Computed values

Compound; Space group; Case; Functional; Remark; Axial ZFS DSS from the spin-spin interaction alone [MHz]; Spin-spin ZFS parameter abs(ESS) [MHz]
α-quartz SiO2; P3221; C on O's site next to interstitial K, charge +1, spin 1, about C1 symmetry; PBEsol on HSE06 geometries; "such values missed their lab check; not corrected for spin contamination"; 21428; 160
bixbyite yttrium sesquioxide; -; N_{O}–Ca_{Y} center, charge +2, spin 1, on the Y site with 6 O at a mean 2.28 Å, about C1 symmetry; HSE06; "such values missed their lab check; not corrected for spin contamination"; 37546; 264
wurtzite zinc monoxide; -; Na_{Zn}–N_{O} center, charge +2, spin 1, about C1 symmetry; r²SCAN on HSE06 geometries; "such values missed their lab check; not corrected for spin contamination"; 33471; 150
4H-carborundum; -; O_{i}–Sc_{Si} center, 4H polytype, charge +1, spin 1, on the quasi-cubic site of Si, about C1 symmetry; DD-PBE0 on HSE06 geometries; "such values missed their lab check; the ground state is unsure; not corrected for spin contamination; D's sign means little"; 1265; 373
α-quartz GeO2; P3121; N on O's site next to Y on Ge's site, charge 0, spin 1, about C1 symmetry; r²SCAN on HSE06 geometries; "such values missed their lab check; not corrected for spin contamination; values under 150 MHz may be the supercell's"; 52566; 98